Crystal, Space group, System, Functional, Remark, Surface energy [J/m²]
Cs2MoOF5(100) slab, No. 107, 12.9 Å thin film, SevenNet-l3i5+D3(BJ) (machine-learned potential), -, 0.2
Hf2FeIn, P4/mmm, "(110) surface, 8.6 Å film", HISS, doubtful: it includes the strain energy of another functional's geometry, 1.8
Sc3Zn2Ga(11-20) slab, No. 164, 9.3 Å thin film, BEEF-vdW, doubtful: it includes the strain energy of another functional's geometry, 1.3
ZnAlAsS(11-20) slab, No. 160, 3.9 Å thin film, r²SCAN+rVV10, doubtful: it includes the strain energy of another functional's geometry, 0.6
D023 MgAg3(100) slab, -, 6.1 Å thin film, DFT (r2SCAN), -, 1.0
CdZn4Se4Te, R3m, "(11-20) surface, 8.2 Å film", HISS+SOC, doubtful: it includes the strain energy of another functional's geometry, 0.3
NbW2(10-10) slab, No. 164, 7.8 Å thin film, DFT (r2SCAN), -, 3.4
Sr2Rh3Sb4(001) slab, No. 69, 19.9 Å thin film, hybrid DFT (HSE06), doubtful: it includes the strain energy of another functional's geometry, 0.2
Li3CuCl4(11-20) slab, No. 160, 3.8 Å thin film, HISS, doubtful: it includes the strain energy of another functional's geometry, 0.2
Ru3RhAl4, I4/mmm, "(100) surface, 6.3 Å film", PET-OMAD-S (machine-learned potential), -, 2.4
PdAu3(0001) slab, No. 194, 9.4 Å thin film, DFT (PBEsol), -, 1.2
Ru2PtGa3(110) slab, No. 123, 8.6 Å thin film, hybrid DFT (HSE06), doubtful: it includes the strain energy of another functional's geometry, 1.7
Nb6Mo5Ru(001) slab, No. 71, 20.3 Å thin film, MACE-MPA-0 (machine-learned potential), -, 2.6
Pd8GaGe2(001) slab, No. 71, 17.4 Å thin film, DFT (r2SCAN), -, 1.4
Mo2Ru5(11-20) slab, No. 166, 4.0 Å thin film, DFT (PBEsol), -, 3.0
Ruddlesden-Popper Sr2TiO4(001) slab, No. 139, 6.3 Å thin film, SevenNet-l3i5 (machine-learned potential), -, 0.7
AgCu, Cmmm, "(001) surface, 4.1 Å film", EAM (force field), -, 1.2
Hf6InN(11-20) slab, No. 148, 8.4 Å thin film, optB88-vdW, doubtful: it includes the strain energy of another functional's geometry, 2.1
CdSb2(0001) slab, No. 164, 21.9 Å thin film, DFT (r2SCAN), -, 0.8
Zr2CoGe(001) slab, No. 11, 6.9 Å thin film, hybrid DFT (HSE06), doubtful: it includes the strain energy of another functional's geometry, 1.7
HgZn3SSe3(010) slab, No. 8, 10.0 Å thin film, DFT (PBEsol), -, 0.3
Cu3In(100) slab, No. 139, 7.6 Å thin film, r²SCAN+SOC, doubtful: it includes the strain energy of another functional's geometry, 1.3
Au2AgAl(110) slab, No. 123, 6.6 Å thin film, HISS, doubtful: it includes the strain energy of another functional's geometry, 1.0
ZrPd2Si2(010) slab, No. 36, 22.4 Å thin film, DFT (PBEsol), -, 2.1
Ti3Pt5(110) slab, No. 123, 11.7 Å thin film, SevenNet-0 (machine-learned potential), -, 1.0
ZrPdSn(11-20) slab, No. 194, 9.3 Å thin film, BEEF-vdW, doubtful: it includes the strain energy of another functional's geometry, 1.3
Y3Rh2Au3(10-10) slab, No. 189, 12.3 Å thin film, DFT (r2SCAN), -, 1.5
TaCu5(101) slab, No. 123, 10.5 Å thin film, ADP (force field), -, 1.8
Cd2SnSiP4(100) slab, No. 82, 8.6 Å thin film, r²SCAN+SOC, doubtful: it includes the strain energy of another functional's geometry, 0.9
AuInSn(110) slab, No. 216, 7.0 Å thin film, r²SCAN+SOC, doubtful: it includes the strain energy of another functional's geometry, 0.6
La2Pd2Cu(100) slab, No. 71, 9.1 Å thin film, PET-OMat-S (machine-learned potential), -, 0.9
RbO3(001) slab, No. 14, 11.2 Å thin film, hybrid DFT (HSE06), doubtful: it includes the strain energy of another functional's geometry, -0.1